Calculated properties

## lanthanum yttrium aluminum oxide (LaY2AlO6) (No. 36)
PBEsol results
remark: doubtful
hole effective mass (harmonic mean over directions): 2.021 m_0

## ilmenite-type ZnTiO3 (R-3), (0001) surface, 14.1 Å film
PBE results
ionization potential: 6.3 eV

## CaF2-type CoSi2, Cu substituting for Co, substitution level 1/8
PBEsol results
density of states N(E) averaged over approximately EF ± 0.4 eV: 0.285 states/eV per atom

## ordered Si0.5Ge0.5 (No. 166), (10-10) surface, slab thickness 3.4 Å, H-passivated
PBE results
ionization potential: 5.2 eV

## niobium molybdenum sulfide (NbMo2S6) (No. 8), free-standing 2D crystal, 1L
LDA results
remark: doubtful: it includes the strain energy of another functional's geometry
formation energy: -1.2 eV atom⁻¹

## Cd2HgS2Te (P3m1), (11-20) surface, 6.4 Å film
r2SCAN results
electron affinity (EA): 4.0 eV

## iron antimonide (FeSb2), (010) thin film, slab thickness of about 13 Å
PBE results
remark: doubtful
density of states N(E) averaged over approximately EF ± 0.2 eV: 0.625 states/eV per atom

## La2O2Se (No. 164), (11-20) surface, thickness t = 4.0 Å
PBE+D3(BJ) results
remark: doubtful: it includes the strain energy of another functional's geometry
surface energy per unit area: 1.0 J m-2

## ordered Hf0.5Ti0.5Si2 (No. 38)
PET-OMAD-S (machine-learned potential) results
V/N: 15 A^3/atom

## BaSr2O3 (P-3m1), neutral O vacancy (next to 6 Sr), 24-atom cell, from the pure elements
PBE results
remark: doubtful: it includes the strain energy of another functional's geometry
energy of formation: 6.5 eV

## intermetallic La2Ni2Ga3Al (No. 65)
PBE results
bulk elastic modulus: 83 GPa

## BaCd2CTe (No. 156), (11-20) surface, thickness t = 6.6 Å
PBE results
surface energy per unit area: 0.3 J m-2